formula; symmetry; system; theory; remark; result
Mn2Sb2O7; Fd-3m; neutral O vacancy (4-fold site), 44-atom cell; PBEsol+DMFT; not the ground state; "maximum long-time d-shell magnetic moment in the paramagnetic phase 4.888 μ_B; highest instantaneous on-site magnetic moment of the d electrons 4.899 μ_B"
Co2SnZr2; No. 65; -; PBEsol+DMFT; -; "maximum long-time d-shell magnetic moment in the paramagnetic phase 0.168 μ_B; highest instantaneous on-site magnetic moment of the d electrons 1.427 μ_B; QP mass enhancement 1.230"
CoFe5MnNi5; No. 99; -; PBEsol+DMFT; -; "maximum long-time d-shell magnetic moment in the paramagnetic phase 2.056 μ_B; highest instantaneous on-site magnetic moment of the d electrons 2.491 μ_B"
La6RuNi4Al3Sn; P-6m2; neutral Ru-on-Ni antisite (12-fold site), 30-atom cell; PBEsol+DMFT; -; "maximum long-time d-shell magnetic moment in the paramagnetic phase 0.162 μ_B; highest instantaneous on-site magnetic moment of the d electrons 1.512 μ_B"